First-principles data

1. Sc2Ni2Sn [P4/mbm], +1.5% uniaxial strain along [001], other dimensions held: LDA density of states within about 0.2 eV of the Fermi level 0.702 states/eV per atom
2. BiV6Sb [P-6m2], +2% equibiaxial strain in (11-20): GGA-PBE density of states within about 0.2 eV of the Fermi level 0.829 states/eV per atom, energy relative to the unstrained cell 7.771 meV/atom, mean in-plane stress, positive in tension 4.511 GPa